{"compound": "ZrSi2", "space_group": "Cmcm", "system": "silicon-site vacancy, the 4c Si site whose nearest neighbor is Si at 2.39 Å", "method": "LAK + defect scattering theory", "remark": "not checked against measurements; may not be converged with the cell's size", "residual resistivity in the dilute limit (averaged over directions) [μΩ cm per at.%]": 35.1}
{"compound": "Ru2Si", "space_group": "Pnma", "system": "Cl on Ru's site, the 4c Ru site whose nearest neighbor is Si at 2.45 Å", "method": "LAK + defect scattering theory", "remark": "not checked against measurements", "residual resistivity in the dilute limit (averaged over directions) [μΩ cm per at.%]": 48.5}
{"compound": "CaSi2", "space_group": "R-3m", "system": "chlorine interstitial", "method": "PBEsol + defect scattering theory", "remark": "not checked against measurements; a host atom left its site as it relaxed", "residual resistivity in the dilute limit (averaged over directions) [μΩ cm per at.%]": 86.2}
{"compound": "Al3Sc", "space_group": "Pm-3m", "system": "gallium-for-scandium substitution", "method": "PBEsol + defect scattering theory", "remark": "not checked against measurements", "residual resistivity in the dilute limit [μΩ cm per at.%]": 13.2}